Relaxed structures from a DFT study of an O vacancy near the interface of SiO2 on the polar faces of 4H-SiC (model 3)

They can include metastable forms and reference structures, such as a clean host or a free molecule. Learned potentials proposed many of the starting structures, and made any amorphous part.

A periodic cell (C91H8O61Si119, charge +2), relaxed in HSE06:
279
Lattice="11.0972 0 0 -0.4268 11.089 0 -0.2774 0.1456 26.3739" pbc="T T T"
C 4.127 4.506 0.614
C 3.281 7.497 0.6
C 8.04 0.8 0.682
C 5.037 1.541 0.714
C 10.138 3.029 0.743
C 7.144 3.778 0.685
C 5.512 9.658 0.688
C 0.046 0.07 0.761
C 1.965 2.197 0.76
C 1.161 5.236 0.759
C 9.303 5.985 0.803
C 6.319 6.724 0.774
C 0.342 8.19 0.806
C 8.52 8.991 0.827
C 2.42 10.428 0.845
Si 3.721 2.764 1.248
Si 9.78 1.28 1.283
Si 6.746 2.042 1.317
Si 0.735 3.513 1.349
Si 8.857 4.26 1.328
Si 5.855 4.995 1.308
Si 2.874 5.754 1.274
Si 5.018 7.955 1.311
Si 4.195 10.9 1.291
Si -0.097 6.473 1.377
Si 8.036 7.22 1.36
Si 2.038 8.675 1.383
Si 10.237 9.462 1.417
Si 7.182 10.195 1.373
Si 1.634 0.56 1.633
C 9.74 1.295 3.211
C 6.739 2.04 3.209
C 3.733 2.78 3.177
C 0.758 3.518 3.243
C 8.865 4.256 3.226
C 5.869 4.998 3.202
C 2.896 5.749 3.188
C 8.026 7.235 3.245
C 5.019 7.96 3.209
C 7.176 10.181 3.249
C 4.18 10.907 3.209
C -0.087 6.479 3.263
C 2.052 8.686 3.272
C 10.187 9.446 3.296
C 1.626 0.563 3.425
Si 6.313 0.317 3.85
Si 8.451 2.529 3.838
Si 5.449 3.275 3.821
Si 2.471 4.021 3.831
Si 7.587 5.494 3.839
Si 4.595 6.235 3.833
Si 3.357 1.068 3.889
Si 0.322 1.813 3.91
Si 10.576 4.757 3.862
Si 1.622 6.964 3.872
Si 9.737 7.716 3.882
Si 6.733 8.453 3.852
Si 3.755 9.189 3.864
Si 0.779 9.905 3.949
Si 8.889 10.672 3.875
C 8.452 2.535 5.743
C 5.459 3.28 5.728
C 2.479 4.025 5.741
C 7.592 5.5 5.74
C 4.602 6.242 5.736
C 6.315 0.318 5.75
C 3.345 1.069 5.782
C 0.336 1.811 5.796
C 10.587 4.764 5.762
C 1.627 6.976 5.771
C 9.734 7.72 5.778
C 6.735 8.454 5.752
C 3.755 9.198 5.765
C 0.776 9.925 5.827
C 8.882 10.672 5.773
Si 6.74 2.045 6.347
Si 5.882 5.009 6.344
Si 1.628 0.576 6.401
Si 9.727 1.309 6.378
Si 3.759 2.798 6.365
Si 0.774 3.54 6.377
Si 8.878 4.268 6.35
Si 2.904 5.748 6.371
Si -0.08 6.491 6.383
Si 8.022 7.226 6.363
Si 5.029 7.962 6.37
Si 2.058 8.694 6.406
Si 10.158 9.44 6.408
Si 7.171 10.174 6.37
Si 4.187 10.917 6.383
C 6.741 2.044 8.242
C 8.888 4.277 8.242
C 5.882 5.015 8.239
C 1.626 0.581 8.31
C 9.735 1.309 8.266
C 3.756 2.8 8.256
C 0.78 3.543 8.278
C 2.902 5.757 8.272
C -0.072 6.507 8.284
C 8.03 7.234 8.254
C 5.027 7.964 8.269
C 2.054 8.705 8.305
C 10.162 9.45 8.309
C 7.175 10.171 8.271
C 4.18 10.918 8.277
Si 7.172 3.782 8.826
Si -0.09 0.087 8.917
Si 8.029 0.811 8.861
Si 5.026 1.562 8.867
Si 2.063 2.314 8.901
Si 10.163 3.034 8.857
Si 4.174 4.521 8.876
Si 1.2 5.271 8.896
Si 9.314 6.011 8.867
Si 6.325 6.744 8.862
Si 3.325 7.473 8.92
Si 0.35 8.232 8.937
Si 8.46 8.945 8.915
Si 5.464 9.687 8.887
Si 2.479 10.426 8.918
C 7.176 3.786 10.696
C 6.334 6.754 10.746
C -0.091 0.104 10.849
C 8.028 0.803 10.757
C 5.019 1.561 10.76
C 2.068 2.326 10.827
C 10.167 3.029 10.755
C 4.165 4.527 10.774
C 1.197 5.282 10.812
C 9.333 6.018 10.756
C 3.314 7.477 10.844
C 8.475 8.941 10.838
C 5.464 9.686 10.784
C 2.479 10.429 10.839
C 0.357 8.257 10.865
Si 6.743 2.058 11.284
Si 8.887 4.287 11.286
Si 5.893 5.025 11.29
Si 1.637 0.592 11.395
Si 9.694 1.331 11.395
Si 3.797 2.815 11.439
Si 0.759 3.558 11.359
Si -0.074 6.528 11.425
Si 8.039 7.195 11.424
Si 5.043 7.956 11.393
Si 7.176 10.167 11.393
Si 4.199 10.923 11.404
Si 2.899 5.748 11.453
Si 2.061 8.721 11.522
Si 10.164 9.473 11.507
C 6.748 2.033 13.101
C 8.916 4.293 13.113
C 5.876 5.034 13.109
C 1.643 0.635 13.327
C 0.727 3.575 13.324
C -0.05 6.547 13.325
C 5.044 7.926 13.275
C 7.166 10.153 13.273
C 4.209 10.919 13.301
C 3.835 2.824 13.414
C 2.889 5.729 13.413
C 8.047 7.15 13.355
C 9.65 1.36 13.466
C 2.081 8.748 13.531
C 10.17 9.514 13.472
Si 0.294 1.833 13.582
Si 6.351 0.37 13.789
Si 10.501 4.856 13.818
Si 6.761 8.39 13.844
Si 3.408 1.083 13.918
Si 8.291 2.72 13.877
Si 5.684 3.352 13.87
Si 2.465 3.977 13.948
Si 7.553 5.323 13.861
Si 4.66 6.183 13.858
Si 9.731 7.733 13.995
Si 3.876 9.194 14.002
Si 8.793 10.681 14.028
Si 1.628 6.983 14.056
Si 0.792 10.047 14.093
C 7.187 3.798 15.1
O 6.478 0.589 15.402
O 10.182 5.133 15.432
O 3.411 0.947 15.547
O 4.859 5.945 15.473
H 9.741 7.725 15.475
O 6.734 8.271 15.467
O 2.162 3.709 15.578
O 4.249 9.152 15.631
O 1.567 6.881 15.743
O 0.898 10.472 15.721
O 8.485 10.711 15.656
H 7.153 3.788 16.185
Si 5.589 8.753 16.503
Si 7.129 11.128 16.475
Si 2.328 0.362 16.583
O 10.68 3.119 16.844
Si 1.223 3.197 16.765
Si 10.38 4.726 16.947
Si 4.803 6.032 17.074
O 1.652 1.74 17.237
Si 1.833 6.37 17.246
O 6.328 9.962 17.283
O 0.948 4.889 17.426
O 7.928 1.227 17.48
O 3.279 5.812 17.535
O 5.269 7.521 17.503
O 5.573 4.831 17.802
O 2.57 10.682 17.804
O 9.534 5.576 17.97
O 1.42 7.349 18.427
Si 7.61 1.653 18.988
O 7.021 3.156 19.06
Si 5.673 4.034 19.218
Si 2.529 10.473 19.412
O 4.405 3.067 19.543
Si 9.554 6.195 19.513
O 10.318 7.622 19.612
O 6.542 0.642 19.666
O 1.153 9.636 19.703
O 9.004 1.61 19.805
Si 0.78 8.059 19.77
O 3.807 9.548 19.801
O 8.027 6.437 19.895
O 2.982 0.85 20.119
O 10.361 5.054 20.336
O 5.817 5.133 20.39
O 5.822 7.79 20.485
Si 3.806 2.119 20.748
Si 6.672 6.45 20.786
Si 4.731 8.886 20.977
O 1.285 7.537 21.209
Si 6.266 0.555 21.274
Si 9.041 1.645 21.421
O 5.014 1.506 21.623
O 2.913 3.036 21.719
O 5.532 10.112 21.676
Si 10.34 4.435 21.848
O 9.4 3.135 21.889
O 10.12 0.615 22.013
O 7.583 1.176 21.971
O 3.735 8.135 21.982
O 2.786 5.676 22.101
O 7.1 6.333 22.336
Si 2.438 7.243 22.323
O 0.697 4.114 22.432
Si 2.301 4.226 22.63
O 9.632 5.556 22.739
O 8.773 9.616 23.286
Si 8.245 5.974 23.416
Si 9.512 11.043 23.474
O 2.018 7.592 23.875
O -0.114 11.051 24.134
O 2.728 4.159 24.2
O 8.646 7.258 24.281
Si 8.069 8.729 24.44
O 9.02 0.82 24.468
O 7.783 4.886 24.481
O 6.464 8.629 24.539
O 5.29 4.141 24.621
O 7.136 2.426 24.676
O 3.975 9.1 24.688
O 5.958 11.105 24.68
O 4.064 6.397 24.762
Si 3.921 4.816 25.116
Si 3.175 7.731 25.066
Si 7.59 0.992 25.203
Si 6.766 3.876 25.206
Si 5.39 9.677 25.207
Si 0.836 0.413 25.584
O 1.374 1.984 25.735
O 8.564 9.399 25.814
O 1.756 10.572 25.812
H 4.766 1.668 25.99
H 9.897 3.198 26.02
H 0.829 5.375 26.035
H 9.055 6.151 26.087
H 6.061 6.874 26.053
H 0.064 8.349 26.083

A periodic cell (C91H8O61Si119, charge +2), relaxed in HSE06:
279
Lattice="11.0972 0 0 -0.4268 11.089 0 -0.2774 0.1456 26.3739" pbc="T T T"
C 4.121 4.505 0.631
C 3.285 7.489 0.601
C 8.042 0.797 0.682
C 5.036 1.531 0.721
C 10.139 3.017 0.745
C 7.132 3.768 0.69
C 5.515 9.655 0.693
C 0.049 0.06 0.761
C 1.968 2.187 0.766
C 1.163 5.225 0.766
C 9.304 5.971 0.8
C 6.321 6.715 0.777
C 0.344 8.175 0.807
C 8.523 8.985 0.826
C 2.42 10.416 0.846
Si 9.782 1.267 1.281
Si 6.745 2.031 1.319
Si 3.723 2.757 1.251
Si 0.737 3.501 1.349
Si 8.852 4.245 1.321
Si 5.852 4.987 1.315
Si 2.873 5.748 1.281
Si 5.021 7.947 1.307
Si 4.196 10.889 1.293
Si -0.097 6.458 1.375
Si 8.039 7.209 1.353
Si 2.041 8.662 1.38
Si 10.241 9.45 1.413
Si 7.185 10.189 1.37
Si 1.635 0.547 1.632
C 9.745 1.274 3.214
C 6.743 2.02 3.214
C 3.738 2.761 3.184
C 0.763 3.497 3.248
C 8.868 4.235 3.226
C 5.873 4.98 3.21
C 2.9 5.731 3.198
C 8.032 7.214 3.244
C 5.025 7.941 3.211
C 7.182 10.162 3.25
C 4.184 10.887 3.213
C -0.083 6.457 3.266
C 2.057 8.665 3.273
C 10.194 9.425 3.296
C 1.631 0.542 3.428
Si 6.318 0.295 3.85
Si 8.455 2.507 3.837
Si 5.455 3.254 3.823
Si 2.475 4 3.832
Si 7.592 5.473 3.837
Si 4.601 6.215 3.835
Si 6.74 8.431 3.849
Si 3.363 1.045 3.889
Si 0.327 1.791 3.909
Si 10.58 4.733 3.86
Si 1.627 6.943 3.873
Si 9.742 7.694 3.879
Si 3.761 9.167 3.864
Si 0.785 9.882 3.946
Si 8.896 10.649 3.872
C 8.46 2.505 5.746
C 5.469 3.249 5.732
C 2.486 3.992 5.75
C 7.601 5.468 5.743
C 4.612 6.21 5.74
C 6.325 0.287 5.752
C 3.354 1.037 5.783
C 0.344 1.78 5.802
C 10.595 4.731 5.769
C 1.635 6.944 5.774
C 9.742 7.688 5.778
C 6.746 8.422 5.752
C 3.764 9.166 5.767
C 0.785 9.891 5.827
C 8.892 10.639 5.774
Si 8.884 4.236 6.35
Si 5.891 4.976 6.348
Si 1.638 0.54 6.392
Si 9.733 1.274 6.374
Si 6.749 2.012 6.351
Si 3.772 2.764 6.362
Si 0.782 3.506 6.375
Si 2.915 5.716 6.367
Si -0.072 6.46 6.379
Si 8.031 7.193 6.364
Si 5.041 7.93 6.37
Si 2.068 8.661 6.406
Si 10.167 9.406 6.407
Si 7.18 10.141 6.369
Si 4.199 10.885 6.382
C 6.755 2.005 8.249
C 8.897 4.238 8.248
C 5.894 4.973 8.246
C 1.636 0.533 8.303
C 9.744 1.262 8.265
C 3.774 2.76 8.258
C 0.791 3.499 8.311
C 2.92 5.713 8.272
C -0.064 6.466 8.284
C 8.044 7.188 8.257
C 5.044 7.922 8.267
C 2.067 8.66 8.305
C 10.174 9.406 8.309
C 7.188 10.13 8.269
C 4.196 10.88 8.274
Si 10.147 2.981 8.838
Si 7.182 3.741 8.841
Si 8.039 0.765 8.869
Si 5.043 1.519 8.876
Si 2.098 2.246 8.872
Si 4.191 4.478 8.888
Si 1.22 5.256 8.875
Si 9.326 5.969 8.881
Si 6.34 6.7 8.868
Si 3.346 7.429 8.918
Si 0.361 8.185 8.941
Si 8.47 8.9 8.915
Si 5.478 9.644 8.885
Si 2.497 10.382 8.911
Si -0.506 11.128 8.92
C 7.202 3.741 10.713
C 8.049 0.756 10.761
C 5.033 1.521 10.768
C 2.1 2.254 10.838
C 10.167 2.964 10.77
C 4.184 4.472 10.789
C 1.217 5.234 10.829
C 9.353 5.965 10.773
C 6.352 6.7 10.752
C 3.337 7.411 10.829
C 8.485 8.885 10.83
C 5.479 9.637 10.776
C 2.495 10.385 10.814
C -0.505 11.134 10.844
C 0.372 8.184 10.866
Si 0.787 3.489 10.989
Si 6.763 2.011 11.293
Si 8.907 4.246 11.328
Si 5.914 4.977 11.315
Si 1.642 0.515 11.414
Si 9.713 1.255 11.438
Si 8.053 7.143 11.439
Si 5.061 7.905 11.392
Si 7.191 10.115 11.392
Si 4.213 10.875 11.394
Si 3.822 2.773 11.481
Si 2.93 5.689 11.481
Si -0.067 6.464 11.476
Si 2.091 8.667 11.479
Si 10.172 9.406 11.496
C 6.767 1.986 13.103
C 8.96 4.23 13.146
C 5.894 4.982 13.135
C 1.657 0.562 13.317
C 5.067 7.877 13.266
C 7.184 10.098 13.266
C 4.235 10.872 13.278
C 2.905 5.676 13.423
C -0.017 6.46 13.382
C 8.066 7.09 13.367
C 2.128 8.699 13.402
C 10.178 9.439 13.435
C 9.672 1.293 13.456
C 3.842 2.768 13.457
Si 0.315 1.731 13.739
Si 6.37 0.319 13.781
Si 6.779 8.339 13.848
Si 3.426 1.006 13.93
Si 8.307 2.658 13.897
Si 5.705 3.295 13.899
Si 7.576 5.26 13.893
Si 4.677 6.148 13.878
Si 10.472 4.811 14.022
Si 1.684 6.991 14.043
Si 9.748 7.674 14.012
Si 3.898 9.152 13.976
Si 0.823 9.916 14.002
Si 8.81 10.617 14.025
C 0.709 3.448 14.125
Si 2.576 3.972 14.157
C 7.195 3.733 15.117
O 6.492 0.549 15.387
O 3.42 0.777 15.545
O 9.922 5.191 15.534
O 4.812 5.95 15.489
H 9.751 7.742 15.485
O 6.752 8.247 15.466
O 4.271 9.136 15.602
O 0.991 10.099 15.634
O 1.762 7.197 15.671
O 8.5 10.682 15.65
O 2.514 3.806 15.847
Si 1.066 3.063 16.041
H 7.18 3.745 16.201
O 1.091 1.468 16.289
Si 2.172 0.224 16.414
Si 5.603 8.739 16.497
Si 7.144 11.113 16.474
O -0.067 3.539 17.072
Si 10.4 5.053 17.073
Si 4.683 6.076 17.096
Si 1.818 6.847 17.262
O 6.343 9.949 17.277
O 7.921 1.232 17.457
O 0.565 5.909 17.498
O 5.27 7.533 17.503
O 3.156 6.028 17.564
O 5.44 4.852 17.786
O 2.241 10.959 17.872
O 9.265 5.547 18.085
O 1.702 7.981 18.403
Si 7.586 1.712 18.952
O 7.009 3.22 18.982
Si 5.686 4.125 19.21
O 10.426 7.704 19.441
Si 9.539 6.338 19.51
Si 2.399 10.679 19.471
O 4.427 3.205 19.64
O 6.494 0.743 19.652
O 8.979 1.631 19.768
Si 0.816 8.284 19.756
O 3.713 9.75 19.783
O 1.045 9.89 19.924
O 8.084 6.775 20.018
O 2.94 1.044 20.17
O 5.942 5.262 20.322
O 10.333 5.23 20.391
O 5.728 7.909 20.448
Si 3.804 2.262 20.815
Si 6.668 6.633 20.779
Si 4.65 9.028 20.927
O 1.26 7.638 21.179
Si 6.242 0.654 21.264
Si 9.044 1.679 21.38
O 5.012 1.611 21.668
O 5.489 10.213 21.653
O 2.909 3.15 21.804
O 9.442 3.162 21.818
Si 10.3 4.516 21.843
O 10.106 0.639 21.994
O 7.584 1.237 21.951
O 3.672 8.278 21.956
O 2.775 5.78 22.108
Si 2.406 7.346 22.295
O 7.013 6.484 22.357
O 0.657 4.246 22.456
Si 2.256 4.348 22.656
O 9.505 5.524 22.788
O 8.787 9.631 23.281
Si 8.141 6.038 23.422
Si 9.515 11.066 23.451
O 2.024 7.634 23.878
O -0.113 11.073 24.121
O 2.642 4.269 24.24
O 8.639 7.282 24.302
Si 8.081 8.758 24.441
O 9.023 0.818 24.468
O 7.599 4.999 24.5
O 6.476 8.673 24.544
O 7.195 2.466 24.674
O 5.202 4.036 24.654
O 3.981 9.113 24.7
O 5.94 11.146 24.696
O 4.095 6.406 24.779
Si 3.89 4.828 25.132
Si 3.187 7.737 25.058
Si 7.597 1.012 25.198
Si 6.708 3.878 25.208
Si 5.392 9.702 25.207
Si 0.837 0.41 25.576
O 1.382 1.977 25.742
O 8.58 9.416 25.822
O 1.753 10.562 25.814
H 4.763 1.66 25.997
H 9.901 3.182 26.021
H 0.837 5.359 26.042
H 9.057 6.139 26.083
H 6.063 6.86 26.056
H 0.067 8.33 26.084

A periodic cell (C91H8O61Si119, charge +1, net moment 1 μB), relaxed in HSE06:
279
Lattice="11.0972 0 0 -0.4268 11.089 0 -0.2774 0.1456 26.3739" pbc="T T T"
C 4.11 4.497 0.627
C 3.279 7.482 0.594
C 8.036 0.792 0.682
C 5.031 1.525 0.725
C 10.135 3.01 0.747
C 7.126 3.766 0.678
C 5.509 9.648 0.692
C 0.044 0.052 0.764
C 1.963 2.18 0.772
C 1.157 5.217 0.769
C 9.3 5.964 0.797
C 6.316 6.709 0.777
C 0.34 8.168 0.811
C 8.52 8.977 0.83
C 2.415 10.409 0.847
Si 9.778 1.261 1.29
Si 6.74 2.027 1.324
Si 3.718 2.75 1.261
Si 8.848 4.239 1.325
Si 5.846 4.981 1.316
Si 2.867 5.741 1.287
Si 5.016 7.94 1.31
Si 4.191 10.883 1.301
Si 0.732 3.493 1.36
Si -0.101 6.45 1.383
Si 8.035 7.2 1.362
Si 2.037 8.655 1.385
Si 10.238 9.443 1.424
Si 7.182 10.182 1.375
Si 1.632 0.54 1.639
C 9.744 1.267 3.216
C 6.743 2.015 3.215
C 3.737 2.753 3.188
C 8.866 4.227 3.225
C 5.871 4.971 3.21
C 2.898 5.724 3.198
C 8.031 7.206 3.248
C 5.024 7.933 3.212
C 4.182 10.88 3.216
C 0.761 3.489 3.252
C -0.085 6.449 3.268
C 2.056 8.657 3.275
C 10.193 9.417 3.302
C 7.182 10.154 3.251
C 1.63 0.534 3.43
Si 8.456 2.499 3.848
Si 5.453 3.246 3.835
Si 2.474 3.992 3.845
Si 7.591 5.464 3.848
Si 4.599 6.207 3.844
Si 6.318 0.289 3.858
Si 3.361 1.038 3.901
Si 0.327 1.782 3.921
Si 10.579 4.725 3.872
Si 1.626 6.934 3.883
Si 9.742 7.686 3.892
Si 6.74 8.423 3.857
Si 3.76 9.159 3.873
Si 8.896 10.643 3.884
Si 0.785 9.875 3.958
C 5.47 3.238 5.739
C 7.605 5.457 5.748
C 4.613 6.201 5.745
C 6.328 0.28 5.755
C 3.355 1.029 5.79
C 0.346 1.771 5.805
C 8.464 2.496 5.752
C 2.488 3.983 5.752
C 10.598 4.722 5.771
C 1.637 6.935 5.778
C 9.747 7.679 5.786
C 6.749 8.415 5.756
C 3.767 9.158 5.77
C 0.788 9.886 5.833
C 8.895 10.633 5.781
Si 1.639 0.537 6.416
Si 9.74 1.269 6.397
Si 6.754 2.004 6.365
Si 3.77 2.756 6.383
Si 0.784 3.496 6.398
Si 8.892 4.224 6.37
Si 5.894 4.966 6.359
Si 2.914 5.703 6.386
Si -0.067 6.446 6.398
Si 8.035 7.183 6.374
Si 5.044 7.921 6.378
Si 2.07 8.653 6.416
Si 10.171 9.399 6.421
Si 7.185 10.136 6.382
Si 4.201 10.878 6.393
C 1.642 0.533 8.319
C 9.756 1.26 8.28
C 6.763 1.994 8.258
C 3.772 2.748 8.271
C 0.798 3.488 8.296
C 8.911 4.222 8.26
C 5.9 4.962 8.25
C 2.917 5.699 8.283
C -0.052 6.448 8.295
C 8.05 7.179 8.26
C 5.05 7.914 8.27
C 2.073 8.653 8.307
C 10.181 9.399 8.316
C 7.196 10.125 8.278
C 4.202 10.872 8.28
Si 7.194 3.731 8.849
Si 8.058 0.763 8.89
Si 5.046 1.514 8.887
Si 2.08 2.261 8.934
Si 10.188 2.978 8.898
Si 4.193 4.465 8.897
Si 1.217 5.208 8.929
Si 9.335 5.955 8.888
Si 6.345 6.689 8.872
Si 3.348 7.416 8.919
Si 0.368 8.171 8.945
Si 8.477 8.89 8.921
Si 5.485 9.637 8.893
Si 2.499 10.378 8.92
Si -0.498 11.125 8.941
C 7.207 3.73 10.716
C 8.074 0.751 10.784
C 5.049 1.509 10.779
C 10.202 2.963 10.796
C 4.19 4.461 10.794
C 1.218 5.198 10.845
C 9.359 5.954 10.775
C 6.359 6.689 10.753
C 3.35 7.406 10.824
C 8.491 8.873 10.832
C 5.493 9.63 10.784
C 2.507 10.375 10.819
C 2.093 2.259 10.858
C 0.38 8.18 10.864
C -0.495 11.126 10.864
Si 6.779 2.001 11.304
Si 8.922 4.221 11.322
Si 5.918 4.962 11.314
Si 1.658 0.523 11.429
Si 8.063 7.129 11.435
Si 5.071 7.896 11.39
Si 7.208 10.113 11.399
Si 4.222 10.865 11.399
Si 9.747 1.273 11.484
Si 3.815 2.753 11.479
Si 0.787 3.47 11.458
Si 2.921 5.683 11.466
Si -0.046 6.449 11.459
Si 2.102 8.657 11.471
Si 10.178 9.398 11.494
C 6.789 1.976 13.118
C 8.958 4.227 13.144
C 5.902 4.968 13.135
C 1.681 0.519 13.319
C 5.081 7.868 13.266
C 7.203 10.093 13.276
C 4.251 10.859 13.291
C 0.775 3.463 13.414
C 2.921 5.676 13.409
C -0.015 6.458 13.369
C 8.069 7.079 13.364
C 2.142 8.671 13.401
C 10.177 9.415 13.435
C 9.73 1.293 13.535
C 3.853 2.757 13.479
Si 6.387 0.31 13.782
Si 6.793 8.332 13.844
Si 3.43 0.989 13.919
Si 0.41 1.712 13.942
Si 8.339 2.649 13.913
Si 5.714 3.285 13.904
Si 10.551 4.75 13.899
Si 7.585 5.247 13.883
Si 4.68 6.132 13.862
Si 2.489 3.951 14.028
Si 1.686 6.964 14.028
Si 9.755 7.646 14
Si 3.907 9.135 13.971
Si 0.826 9.883 13.955
Si 8.83 10.619 14.044
C 7.211 3.731 15.123
O 6.494 0.528 15.396
O 10.193 4.907 15.504
O 4.825 5.946 15.48
H 9.749 7.652 15.481
O 6.761 8.246 15.467
O 3.375 0.773 15.56
O 4.269 9.118 15.609
O 0.929 10.044 15.611
O 2.187 3.869 15.686
O 1.731 7.16 15.67
O 8.506 10.644 15.678
O 0.94 1.511 15.836
H 7.198 3.746 16.207
Si 2.066 0.213 16.307
Si 5.609 8.732 16.491
Si 7.148 11.093 16.476
Si 1.387 2.915 16.737
Si 10.493 4.902 17.082
Si 4.704 6.071 17.076
Si 1.819 6.793 17.245
O -0.049 3.38 17.331
O 6.339 9.938 17.29
O 7.919 1.226 17.454
O 0.641 5.774 17.546
O 5.288 7.522 17.502
O 3.181 6.012 17.555
O 5.448 4.837 17.769
O 1.985 11.073 17.84
O 9.299 5.503 17.982
O 1.671 7.939 18.38
Si 7.575 1.711 18.941
O 7.001 3.22 19.002
Si 5.666 4.117 19.198
Si 9.498 6.289 19.42
O 10.388 7.657 19.395
Si 2.305 10.693 19.411
O 6.467 0.748 19.625
O 4.399 3.19 19.605
Si 0.773 8.243 19.722
O 3.648 9.774 19.679
O 8.959 1.616 19.773
O 8.024 6.728 19.888
O 0.992 9.854 19.892
O 2.887 1.04 20.144
O 10.253 5.186 20.345
O 5.884 5.259 20.316
O 5.683 7.914 20.384
Si 6.634 6.639 20.712
Si 3.765 2.257 20.782
Si 4.588 9.036 20.832
Si 6.202 0.65 21.231
O 1.198 7.61 21.161
Si 9.011 1.661 21.385
O 4.972 1.607 21.637
O 5.421 10.208 21.583
O 9.407 3.143 21.83
O 2.876 3.152 21.77
Si 10.259 4.505 21.812
O 7.545 1.21 21.939
O 3.605 8.295 21.862
O 10.079 0.627 21.995
O 2.754 5.782 22.083
O 7.024 6.528 22.284
Si 2.369 7.347 22.263
O 0.63 4.256 22.409
Si 2.229 4.352 22.63
O 9.476 5.519 22.76
O 8.794 9.616 23.285
Si 8.108 6.043 23.381
Si 9.507 11.057 23.457
O 2.024 7.638 23.852
O -0.119 11.08 24.122
O 2.618 4.266 24.213
O 8.614 7.265 24.286
O 7.527 5.002 24.435
Si 8.076 8.747 24.443
O 9.005 0.804 24.466
O 6.471 8.678 24.539
O 7.196 2.465 24.668
O 5.168 3.999 24.654
O 3.982 9.098 24.684
O 5.924 11.146 24.696
O 4.076 6.388 24.764
Si 3.18 7.727 25.048
Si 3.865 4.811 25.127
Si 7.584 1.01 25.203
Si 6.685 3.873 25.196
Si 5.383 9.699 25.21
Si 0.832 0.405 25.583
O 1.379 1.971 25.744
O 8.583 9.394 25.823
O 1.749 10.556 25.812
H 4.755 1.654 26.001
H 9.9 3.173 26.024
H 0.83 5.351 26.045
H 9.052 6.134 26.08
H 6.062 6.853 26.056
H 0.061 8.325 26.089
